{"compound": "RhIn7Hg16Ag8Se32", "space_group": "No. 1", "system": "NSP calculation", "method": "r2SCAN+rVV10", "computed band gap [eV]": 0.0}
{"compound": "Mg2ZnS3", "space_group": "Cmc21", "method": "HSE06", "computed band gap [eV]": 4.2}
{"compound": "AlZnAsSe", "space_group": "No. 160", "method": "DD-r2SCANH with spin-orbit coupling", "computed band gap [eV]": 2.6}
{"compound": "Sr6N3Cl2F", "space_group": "No. 164", "method": "HSE06", "computed band gap [eV]": 2.8}
{"compound": "mercury zinc sulfide (HgZn4S5)", "space_group": "No. 82", "method": "DD-r2SCANH with spin-orbit coupling", "computed band gap [eV]": 3.0}
{"compound": "Lu2Se2S", "space_group": "No. 166", "method": "HSE06", "computed band gap [eV]": 2.2}
{"compound": "MnB11S12O54", "space_group": "No. 1", "method": "HSE06", "computed band gap [eV]": 3.4}
{"compound": "Al2SbP", "space_group": "No. 115", "method": "HSE06", "computed band gap [eV]": 1.2}